Task: estimate the PBEsol on r²SCAN+rVV10 geometries result for a polar o-phase (Pca21) Hf0.5Zr0.5O2 (001) film with 3 layers of metal ions and vacuum on both sides (polar axis c, Hf and Zr in alternate planes, 1×2 cell, with 1 × (O²⁻ added on the positive face and O²⁻ taken off on the negative face) per 53 Å² cell, faces named by its polarization as cut) (remark: not checked against measurements; the film left that phase as it relaxed, and what it became depends on the search).
Answer: surface excess energy per unit area relative to the parent crystal, averaged over both sides 1.412 J/m2, ΔE vs. bulk monoclinic (P21/c) 832.4 meV per cation, reaction energy ΔE_r for placing charges on the bare slab's two surfaces (per pair, exothermic if negative) -5.058 eV and vacuum level difference between the polar faces (positive minus negative) 0.38 eV

Task: estimate the PBEsol on r²SCAN+rVV10 geometries result for a c-HfO2 (111) slab in vacuum (Fm-3m, 5 cation layers) (2 H2O adsorbed on each surface per 44 Å² cell) (remark: not checked against measurements; the film left that phase as it relaxed, and what it became depends on the search).
Answer: surface excess energy per unit area relative to the parent crystal and gaseous H2O at 0 K, averaged over both sides -0.031 J/m2 and ΔE vs. bulk m-phase (P21/c) and free H2O at 0 K 195.0 meV per cation

Task: estimate the one-shot HSE06 on r²SCAN+rVV10 orbitals and geometries result for a polar o-phase (Pca21) ZrO2 (101) film with 8 layers of metal ions and vacuum on both sides (polarization along c, NH substituted for O on both surfaces, 1 per surface per 37 Å² cell) (remark: not checked against measurements; includes the effect of the field from its faces' net charge; it may have no barrier to the lower form; only metastable).
Answer: area-normalized excess energy ΔE/2A (average of both faces, relative to the crystal and free NH3 and H2O at 0 K) 2.195 J/m2, E_form referenced to monoclinic P21/c bulk and free molecular NH3 and H2O at 0 K 697.3 meV per cation and total-energy change per substitution of NH for O on the bare film, with uptake of NH3 and release of H2O (negative when energetically favoured) 0.959 eV